A surface Al atom (bonded to 3 O, and to F of the adsorbate; 0.2 Å above the adsorbate-free surface's top heavy atom) beside intact adsorbed octafluorocyclobutane on bare (0001) surface of α-Al2O3 (areal coverage of 0.73 per square nanometer) was studied in PBEsol ΔSCF on r2SCAN+rVV10 geometries (remark: its lab check passed, but had no case like this; its calibration, in a metal, may not carry over), where its Al 2p3/2 binding energy (referenced to the vacuum level of the adsorbate-free surface, calibrated to one measured line) equals 78.93 eV.